Simulation summary

polar o-HfO2 co-doped on the cation sublattice with Mg (3.12%) and W (3.12%), stress-free, one quasi-random Hf30MgWO64 cell, uniform polarization reversal with the polar and spacer layers swapping roles | r2SCAN+rVV10 | mean displacement of the anion sublattice relative to the cation sublattice 0.562 Å | mean effective charge of an anion over its switching displacement -1.96 e
polar orthorhombic (Pca21) HfO2 with Y on 12.5% of the cation sites and compensating vacancies on 3.12% of the O sites, (001) film at +2% biaxial strain, one quasi-random Hf28Y4O62 cell, uniform polarization reversal with oxygen crossing the cation planes, through Pbcm | r2SCAN+rVV10 | mean displacement of the anion sublattice relative to the cation sublattice 0.768 Å | mean effective charge of an anion over its switching displacement -2.06 e
polar o-ZrO2 co-doped on the cation sublattice with Ba (6.25%) and Nb (12.5%), stress-free, one quasi-random Zr26Nb4Ba2O64 cell, uniform polarization reversal with oxygen crossing the cation planes, through Pbcm | r2SCAN+rVV10 | mean displacement of the anion sublattice relative to the cation sublattice 0.662 Å | mean effective charge of an anion over its switching displacement -2.05 e
polar orthorhombic (Pca21) HfO2 with Ba on 6.25% of the cation sites and Mo on 6.25% of the cation sites, stress-free, one quasi-random Hf28Ba2Mo2O64 cell, uniform polarization reversal with the polar and spacer layers swapping roles | r2SCAN+rVV10 | mean displacement of the anion sublattice relative to the cation sublattice 0.548 Å | mean effective charge of an anion over its switching displacement -1.97 e
AlN (wurtzite), Mg content 12.5% and Ge content 12.5% of cation sites, stress-free, one quasi-random Al36Mg6Ge6N48 cell, uniform polarization reversal through the layered hexagonal structure | r2SCAN+rVV10 | mean displacement of the anion sublattice relative to the cation sublattice 1.190 Å | mean effective charge of an anion over its switching displacement -2.99 e
polar o-Hf0.5Zr0.5O2 co-doped on the cation sublattice with Al (12.5%) and W (6.25%), stress-free, one quasi-random Hf13Zr13Al4W2O64 cell, uniform polarization reversal with the polar and spacer layers swapping roles | r2SCAN+rVV10 | mean displacement of the anion sublattice relative to the cation sublattice 0.381 Å | mean effective charge of an anion over its switching displacement -1.94 e